- surface-hydroxylated m-HfO<sub>2</sub>(001) (7.6 OH_br/nm²), surface Hf atom (bonded to 6 O, and to F of the adsorbate; 1.0 Å below the adsorbate-free surface's top heavy atom) beside reacted HF (split into F (on Hf) and H (on O)), areal coverage of 0.95 per square nanometer: HSE06 ΔSCF on r2SCAN+rVV10 geometries (remark: its lab check passed, but had no case like this; its calibration, in a metal, may not carry over; other products may be lower; less sure for a transition metal in a compound) Hf 4f7/2 binding energy (referenced to the vacuum level of the adsorbate-free surface, calibrated to one measured line) 21.84 eV